First-principles data

tetragonal Al2SnTe [I-42d, #122] by r2SCAN+rVV10 -> lattice thermal conductivity along a at 300 K by the Boltzmann equation in r2SCAN 19.31 W/(m K), lattice thermal conductivity along b at 300 K by the Boltzmann equation in r2SCAN 19.31 W/(m K), lattice thermal conductivity along c at 300 K by the Boltzmann equation in r2SCAN 16.73 W/(m K), free path beyond which half of the heat is carried at 300 K by the Boltzmann equation in r2SCAN 250.1 nm, mean lattice thermal conductivity with one isotope of each element at 300 K by the Boltzmann equation in r2SCAN 19.58 W/(m K), share of the heat-carrying phonons' scattering that is by four-phonon collisions at 300 K by the Boltzmann equation in r2SCAN 14.3 %
tetragonal Th4Si3S [I4/mmm, #139] by r2SCAN+rVV10 -> spin polarisation of the current, negative for the minority spin 0.00 %, root-mean-square Fermi velocity 5.34 10⁵ m/s, lowest plasma frequency of any direction 2.94 eV, resistivity times mean free path 24.0 10⁻¹⁶ Ω m², resistivity times mean free path, along the best axis 21.6 10⁻¹⁶ Ω m², resistivity times mean free path, along the worst axis 30.7 10⁻¹⁶ Ω m²